Simulation summary

Formula & Space group & Case & Functional & Result \\
\hline
GaGe & Cmce, No. 64 & - & the learned potential PET-MAD, at its own relaxed structure and not DFT's & V0 (MLIP-relaxed structure) 21.37 A^3/atom; MLIP formation energy (MLIP-relaxed structures) 0.044 eV/atom; MLIP energy above competing phases (MLIP-relaxed structures) 48 meV/atom \\
Ba2CoAs2 & Ibam & - & r2SCAN & modulus of rigidity (G) 19 GPa; Young's modulus 50 GPa \\
Ti₆MnAs & Pm3̄, No. 200 & - & r2SCAN & modulus of rigidity (G) 48 GPa; Young's modulus 126 GPa \\
InNbF₈ & P1, No. 1 & - & r²SCAN+rVV10 & total magnetic moment per atom 0.0 μB per atom \\
GaGeCO₆ & P1̄, No. 2 & - & r²SCAN+rVV10 & formation energy -1.6 eV/atom \\
ordered GeSe₀.₅S₀.₅ & Pm, No. 6 & - & rev-vdW-DF2 & total magnetic moment per atom 0.0 μB per atom \\
FeRuRhSn & F4̄3m, No. 216 & - & r2SCAN & bulk modulus 205 GPa \\
Hf₂TiO₆ & Pbcn, No. 60 & - & r2SCAN & volume per atom 11 A^3/atom \\
BaCoO2 & I-42d & - & r²SCAN+U & theoretical density 6.08 g/cm3; energy above the convex hull of competing phases 75 meV/atom \\
CuTaF₈ & P2/c, No. 13 & - & r²SCAN+rVV10 & volume per atom 13 A^3/atom \\
Mn₂Si₃O₈ & P4̄, No. 81 & - & r2SCAN & formation energy -2.7 eV/atom \\
LiCo₂O₄ & C2/c, No. 15 & double counting: following, bands: pbesol, kelvin: 600 & PBEsol+DMFT at 600 K & magnetic-ion contribution to the states at the poorer edge of that gap 67 % \\